Q: What does DFT (r2SCAN) give for KNa2NiO2 (I4/mmm)?
A: The me* (DOS) is 19 m_e, the effective density of states in the conduction band at 300 K is 2e+21 cm⁻³, the energy separation to the next conduction band of the same spin is 0.72 eV, the mh* is 9.3 m_e, the mdh* is 7.7 m_e and the effective DOS Nv (T = 300 K) is 5.4e+20 cm⁻³.

Task: estimate the r2SCAN+rVV10 result for Cl6In2Th (P21/c).
Answer: me* (DOS) 10 m_e, effective density of states in the conduction band at 300 K 8.4e+20 cm⁻³, E_CB2 − E_CB1 0.00 eV, mh* 2.7 m_e, mdh* 4.9 m_e and effective DOS Nv (T = 300 K) 2.7e+20 cm⁻³

Task: estimate the r2SCAN+rVV10 result for C14H11N2NdO11 (P-1).
Answer: me* (DOS) 8.0 m_e, effective density of states in the conduction band at 300 K 5.6e+20 cm⁻³, E_CB2 − E_CB1 0.01 eV, mh* 10 m_e, mdh* 8.4 m_e and effective DOS Nv (T = 300 K) 6.1e+20 cm⁻³

Q: What does DFT (r2SCAN) give for HfZr2Ni4Bi2Sb2 (I-42m)?
A: The me* (DOS) is 2.0 m_e, the effective density of states in the conduction band at 300 K is 7e+19 cm⁻³, the E_CB2 − E_CB1 is 0.00 eV, the mh* is 1.0 m_e, the mdh* is 2.5 m_e and the effective DOS Nv (T = 300 K) is 9.8e+19 cm⁻³.

Q: What does r2SCAN+rVV10 give for C6H7ClO4S (P212121)?
A: The me* (DOS) is 8.3 m_e, the effective density of states in the conduction band at 300 K is 6e+20 cm⁻³, the E_CB2 − E_CB1 is 0.00 eV, the mh* is 7.0 m_e, the mdh* is 7.0 m_e and the effective DOS Nv (T = 300 K) is 4.7e+20 cm⁻³.

Task: estimate the DFT (r2SCAN) result for LiVMoO6 (Cm).
Answer: me* (DOS) 14 m_e, effective density of states in the conduction band at 300 K 1.4e+21 cm⁻³, E_CB2 − E_CB1 0.18 eV, mh* 3.1 m_e, mdh* 5.3 m_e and effective DOS Nv (T = 300 K) 3.1e+20 cm⁻³

Q: What does r2SCAN+rVV10 give for Br6Cl3Cs3Sb2 (P-3m1)?
A: The me* (DOS) is 0.55 m_e, the effective density of states in the conduction band at 300 K is 1e+19 cm⁻³, the E_CB2 − E_CB1 is 0.35 eV, the mh* is 0.88 m_e, the mdh* is 1.8 m_e and the effective DOS Nv (T = 300 K) is 6e+19 cm⁻³.

Q: What does DFT (r2SCAN) give for BaO5Os (Imm2)?
A: The me* (DOS) is 6.7 m_e, the effective density of states in the conduction band at 300 K is 4.4e+20 cm⁻³, the E_CB2 − E_CB1 is 0.14 eV, the mh* is 6.7 m_e, the mdh* is 8.1 m_e and the effective DOS Nv (T = 300 K) is 5.8e+20 cm⁻³.

Task: estimate the DFT (r2SCAN) result for BiLi3O4 (P42/mnm).
Answer: me* (DOS) 0.57 m_e, effective density of states in the conduction band at 300 K 1.1e+19 cm⁻³, E_CB2 − E_CB1 0.48 eV, mh* 3.8 m_e, mdh* 11 m_e and effective DOS Nv (T = 300 K) 9.4e+20 cm⁻³

Task: estimate the DFT (r2SCAN) result for Ca2P6O17 (P21).
Answer: me* (DOS) 0.58 m_e, effective density of states in the conduction band at 300 K 1.1e+19 cm⁻³, E_CB2 − E_CB1 0.28 eV, mh* 9.2 m_e, mdh* 8.9 m_e and effective DOS Nv (T = 300 K) 6.7e+20 cm⁻³

Task: estimate the DFT (r2SCAN) result for MgC2 (P42/mnm).
Answer: me* (DOS) 0.51 m_e, effective density of states in the conduction band at 300 K 9.3e+18 cm⁻³, E_CB2 − E_CB1 2.53 eV, mh* 1.5 m_e, mdh* 3.7 m_e and effective DOS Nv (T = 300 K) 1.8e+20 cm⁻³

Task: estimate the r2SCAN+rVV10 result for BaHfSe3 (Cmcm).
Answer: me* (DOS) 0.75 m_e, effective density of states in the conduction band at 300 K 1.6e+19 cm⁻³, E_CB2 − E_CB1 0.39 eV, mh* 0.74 m_e, mdh* 2.5 m_e and effective DOS Nv (T = 300 K) 9.7e+19 cm⁻³

Q: What does r2SCAN+rVV10 give for Te3Cl2 (P21/c)?
A: The me* (DOS) is 2.8 m_e, the effective density of states in the conduction band at 300 K is 1.2e+20 cm⁻³, the E_CB2 − E_CB1 is 0.05 eV, the mh* is 1.3 m_e, the mdh* is 3.3 m_e and the effective DOS Nv (T = 300 K) is 1.5e+20 cm⁻³.

Q: What does DFT (r2SCAN) give for Na3GaF6 (sodium hexafluorogallate) (R-3)?
A: The me* (DOS) is 0.58 m_e, the effective density of states in the conduction band at 300 K is 1.1e+19 cm⁻³, the E_CB2 − E_CB1 is 4.49 eV and the E(VB) − E(VB−1) is 0.00 eV.

Q: What does DFT (r2SCAN) give for Na2FeIO6 (P21/c)?
A: The me* (DOS) is 0.98 m_e, the effective density of states in the conduction band at 300 K is 2.4e+19 cm⁻³, the energy separation to the next conduction band of the same spin is 0.47 eV, the mh* is 1.4 m_e, the mdh* is 2.9 m_e and the effective DOS Nv (T = 300 K) is 1.2e+20 cm⁻³.

Task: estimate the r2SCAN+rVV10 result for Cd2Cu2Sb4Sr3 (P-3m1).
Answer: me* (DOS) 1.9 m_e, effective density of states in the conduction band at 300 K 6.7e+19 cm⁻³, E_CB2 − E_CB1 0.08 eV, mh* 0.21 m_e, mdh* 0.41 m_e and effective DOS Nv (T = 300 K) 6.6e+18 cm⁻³

Task: estimate the DFT (r2SCAN) result for KCuMgS2 (P2/c).
Answer: me* (DOS) 0.92 m_e, effective density of states in the conduction band at 300 K 2.2e+19 cm⁻³, E_CB2 − E_CB1 0.21 eV, mh* 1.7 m_e, mdh* 3.4 m_e and effective DOS Nv (T = 300 K) 1.6e+20 cm⁻³

Q: What does r2SCAN+rVV10 give for Cs3Ac2NpSe6 (C2/m)?
A: The me* (DOS) is 1.3 m_e, the effective density of states in the conduction band at 300 K is 3.6e+19 cm⁻³, the energy separation to the next conduction band of the same spin is 0.19 eV, the mh* is 9.8 m_e, the mdh* is 6.7 m_e and the effective DOS Nv (T = 300 K) is 4.4e+20 cm⁻³.

Q: What does r2SCAN+rVV10 give for Cs2HF (R-3m)?
A: The me* (DOS) is 1.3 m_e, the effective density of states in the conduction band at 300 K is 3.7e+19 cm⁻³, the E_CB2 − E_CB1 is 0.00 eV, the mh* is 9.6 m_e, the mdh* is 21 m_e and the effective DOS Nv (T = 300 K) is 2.5e+21 cm⁻³.

Q: What does DFT (r2SCAN) give for O6TeTiZn (P-31c)?
A: The me* (DOS) is 1.3 m_e, the effective density of states in the conduction band at 300 K is 3.9e+19 cm⁻³, the E_CB2 − E_CB1 is 0.00 eV, the mh* is 5.3 m_e, the mdh* is 20 m_e and the effective DOS Nv (T = 300 K) is 2.3e+21 cm⁻³.

Q: What does r2SCAN+rVV10 give for ordered Cs0.5Rb1.5KAs (P3m1)?
A: The me* (DOS) is 0.17 m_e, the effective density of states in the conduction band at 300 K is 1.7e+18 cm⁻³, the E_CB2 − E_CB1 is 1.97 eV, the mh* is 2.6 m_e, the mdh* is 5.3 m_e and the effective DOS Nv (T = 300 K) is 3e+20 cm⁻³.

Q: What does r2SCAN+U give for Ba3O9SrU2 (C2)?
A: The me* (DOS) is 6.5 m_e, the effective density of states in the conduction band at 300 K is 4.2e+20 cm⁻³, the energy separation to the next conduction band of the same spin is 0.02 eV, the mdh* is 32 m_e, the effective DOS Nv (T = 300 K) is 4.6e+21 cm⁻³ and the ΔE to next VB (same spin) is 1.20 eV.

Task: estimate the r2SCAN+rVV10 result for Br3Cu2Rb (Cmcm).
Answer: me* (DOS) 0.33 m_e, effective density of states in the conduction band at 300 K 4.7e+18 cm⁻³, E_CB2 − E_CB1 1.28 eV, mh* 14 m_e, mdh* 11 m_e and effective DOS Nv (T = 300 K) 9.2e+20 cm⁻³

Task: estimate the DFT (r2SCAN) result for Ga8O8Pt (Fm-3m).
Answer: me* (DOS) 0.22 m_e, effective density of states in the conduction band at 300 K 2.6e+18 cm⁻³, E_CB2 − E_CB1 2.43 eV, mh* 3.6 m_e, mdh* 12 m_e and effective DOS Nv (T = 300 K) 1e+21 cm⁻³